crystal; space group; case; functional; result
tetragonal Ba2CaSc4In3O2; I4/mmm, No. 139; -; r2SCAN; "γ (most stable face and termination) 0.23 J/m2; WF of the most easily formed facet in its most stable termination 1.81 eV"
orthorhombic SmAu4Si2; Cmmm, No. 65; -; r2SCAN; "γ (most stable face and termination) 0.94 J/m2; WF of the most easily formed facet in its most stable termination 4.38 eV; top-view Si coverage of the most stable facet 24 %"
tetragonal Ta8NiPd; P4/mmm, No. 123; element: Pd; r2SCAN; "γ (most stable face and termination) 1.56 J/m2; WF of the most easily formed facet in its most stable termination 4.47 eV; top-view Pd coverage of the most stable facet 76 %"
tetragonal Sc5ON4; I4/m, No. 87; -; r2SCAN; "γ (most stable face and termination) 1.37 J/m2; WF of the most easily formed facet in its most stable termination 2.02 eV"